DFT results

Q: What does r²SCAN give for the Si–Zn complex (Si_In–Zn_In) in cubic indium oxide (remark: the host may rearrange around Si_In–Zn_In(+2); the host may rearrange around Zn_In(+1))?
A: The binding energy (positive if they attract) (Si_In(+1) + Zn_In(+1) → Si_In–Zn_In(+2)) is 0.12 eV.

Q: What does r²SCAN give for a neutral Cu vacancy in Cu4TiS4 (I-42m) (site 4e at 0 0 0.26, Cu-rich)?
A: The unrelaxed formation energy is 0.80 eV.

Q: What does r²SCAN with HSE06 band edges give for interstitial H in diopside (CaMgSi2O6) (C2/c) (in the growth that favours it most)?
A: The formation energy with Fermi level in mid gap is 1.47 eV.

Q: What does r²SCAN with HSE06 band edges give for Cl on the O site (Cl_O) in tetragonal perovskite strontium hafnate (lattice site 4a (0 0 0.25), growth environment most favourable for its incorporation) (remark: The perfect crystal gains by a distortion that a defect or a carrier set off in another calculation, so it is probably unstable at 0 K, and these numbers are for the undistorted form)?
A: The formation energy with Fermi level at valence band top (charge +1) is -2.20 eV, the formation energy with Fermi level at valence band top (charge 0) is 3.51 eV and the formation energy with Fermi level at valence band top (charge -1) is 9.57 eV.

Task: estimate the r²SCAN result for interstitial H diffusion in rutile germanium dioxide (1+ charge state) (remark: this method missed its lab check).
Answer: migration barrier (along [0 0 1]) 0.71 eV

Task: estimate the r²SCAN result for the (001) surface plane of tetragonal TaRu (outermost layer a half-occupied layer of Ru, subsurface Ta).
Answer: work function 3.92 eV

Q: What does r²SCAN+rVV10 give for monoclinic CeSe2I2 (C2/m)?
A: The layer ionisation energy is 6.16 eV, the layer electron affinity is 5.39 eV, the layer thickness between outermost nuclei is 4.37 Å, the layer spacing in the crystal is 7.10 Å and the shortest contact between layers is 4.03 Å.

Task: estimate the r²SCAN result for the (010) surface plane of orthorhombic Sc4SeS3 (Cmmm) (outermost layer Sc, subsurface 2 S and, on the other side, outermost layer Sc2SeS, subsurface Sc).
Answer: mean surface energy 0.61 J/m² and mean tensile surface stress averaged over directions 2.1 N/m